Simulation summary

When the (11-20) facet of CoRh in R-3m, rhombohedral (3.9 Å slab) is calculated with DFT-PBEsol, the surface energy is 2.7 J/m².
We ran RPBE on SnSi4C5 in P3m1 and found that its theoretical widest gap near the Fermi level is 1.013 eV and its theoretical gap between filled and empty levels is 1.013 eV.
We ran DFT-PBEsol on the (100) facet of alpha-cristobalite silicon(IV) oxide (5.0 Å slab) and found that its mean distance to the nearest neighbour is 1.632 Å, its distance between the film's outermost nuclei is 2.129 Å and its shortest distance between two atoms is 1.618 Å.
When B substituting for N in ZrMoN2 in P-6m2 (1 in 18) is calculated with DFT-r2SCAN, the substitution energy is 1.0 eV.
When the (11-20) facet of NiRu2 in P-3m1, trigonal (5.3 Å slab) is calculated with DFT-PBEsol, the mean distance to the nearest neighbour is 2.458 Å, the distance between the film's outermost nuclei is 3.648 Å and the shortest distance between two atoms is 2.440 Å.
When the (100) facet of FeB-type hafnium monosilicide (13.6 Å slab) is calculated with DFT (LDA), the density of states within about 0.2 eV of the Fermi level is 0.508 states/eV per atom.
We ran DFT-PBEsol on In substituting for Ag in W4Ag in I4/mmm (1 in 5) and found that its density of states within about 0.4 eV of the Fermi level is 0.758 states/eV per atom.
When Pb3C2Ge in P3m1, trigonal is calculated with DFT-PBE, the lattice constant a is 3.973 Å, the lattice constant c is 10.28 Å, the density is 8.488 g/cm³, the mean distance to the nearest neighbour is 2.392 Å and the shortest distance between two atoms is 2.290 Å.
We ran r²SCAN+rVV10 on Mo3Al in Immm and found that its theoretical band gap is 0.0 eV. Experiment gives Mo3Al (A15, Pm-3n) a band gap of 0 eV (a metal, no gap).
When a (100)-oriented film of WTaGe2Si2 (~8 Å thick, indexed on the ordered crystal's axes, outermost Ge replaced by Sn) is calculated with DFT-PBE, the density of states within about 0.2 eV of the Fermi level is 0.578 states/eV per atom.
When magnesium silicon nitride in P3m1, trigonal is calculated with PET-OMAD-S (machine-learned potential), the elastic constant C44 is 64.63 GPa.
We ran DFT-PBE on TiGeSi2N4O2 in P1 and found that its bulk modulus is 102 GPa.
When the (001) facet of scheelite hafnium germanate (10.5 Å slab) is calculated with DFT-r2SCAN, the theoretical smallest direct gap is 4.616 eV.
We ran optB88-vdW on neutral interstitial O in wurtzite magnesium monoxide (O-rich limit, 48-atom supercell) (remark: doubtful: it includes the strain energy of another functional's geometry) and found that its defect formation energy is 1.3 eV.
We ran PET-OMat-S (machine-learned potential) on a substitutional Ir impurity at the Pt site in half-Heusler PtTiGe in F-43m, cubic (1/8 substitution) and found that its substitution energy is 0.3 eV.
We ran DFT-PBE on the (0001) facet of ω-titanium (10.4 Å slab) and found that its surface energy is 2.5 J/m². In the lab, Ti (phase not stated) shows a mean surface energy of 1.7 J/m² (high temperature, printed temperature unit doubtful).
When the (010) facet of MnP-type chromium(III) phosphide in Pnma, orthorhombic (7.5 Å slab) is calculated with DFT-PBEsol (remark: doubtful), the work function is 4.6 eV.
We ran DFT-PBEsol on a neutral Si-site vacancy (next to 5 Si, 3 Ta and 2 W) in W2TaSi6 in C2/m, monoclinic (supercell of 27 atoms) and found that its density of states within about 0.4 eV of the Fermi level is 0.345 states/eV per atom.
When a substitutional Ni impurity at the Li site in Nowotny–Juza lithium zinc phosphide (1/16 substitution) is calculated with DFT-r2SCAN, the substitution energy is 2.3 eV.
When zinc-blende cadmium monosulfide in F-43m, cubic is calculated with HSE06@PBE, the theoretical band gap is 2.0 eV. In the lab, it shows a band gap of 2.42 eV (sphalerite, 298 K).
When Mo3WZrHf in R3m, rhombohedral is calculated with RPBE, the density of states within about 0.4 eV of the Fermi level is 0.551 states/eV per atom.
We ran DFT-PBE on B3 beryllium monosulfide and found that its theoretical band gap is 3.1 eV. When it is measured, the band gap is 5.5 eV.
We ran DFT-PBEsol on the (010) facet of nickel monosilicide in Pmmn, orthorhombic (6.5 Å slab) and found that its mean distance to the nearest neighbour is 2.299 Å, its distance between the film's outermost nuclei is 4.826 Å and its shortest distance between two atoms is 2.261 Å.
When BN in P-6m2 is calculated with DFT (LDA), the mean electron mass is 0.78 electron masses.